First-principles data

monoclinic strontium tellurite (space group P21/c, #14) / r²SCAN / average on-site harmonic force constant for strontium 105 N/m / average on-site harmonic force constant for tellurium 539 N/m / average on-site harmonic force constant for oxygen 194 N/m
orthorhombic C5HF4N (space group Pnma, #62) / r2SCAN+rVV10 / average on-site harmonic force constant for carbon 808 N/m / average on-site harmonic force constant for hydrogen 231 N/m / average on-site harmonic force constant for nitrogen 653 N/m / average on-site harmonic force constant for fluorine 262 N/m